Simulation summary

According to r2SCAN molecular dynamics, the recoil ejection of TiO from the surface of (100) surface of TiN, initially bare, where 11.2 N per nm² are each replaced by 2 O (kick along the outward normal to the group TiO as a whole with ligands that it shared with its neighbours, which has 4 Ti-O and 2 O-Ti bonds to the surface and whose Ti lies 0.44 Å below the highest atom, 0.71 nm² cell at 0 K, one trajectory after a recoil of 11.08 eV) has a magnetic moment within the TiO's atomic spheres (at 111.62 fs) of 1.10 μB, a magnetic moment within the TiO's atomic spheres (at 148.1 fs) of 1.15 μB and a magnetic moment within the TiO's atomic spheres (at 190.21 fs) of 1.17 μB.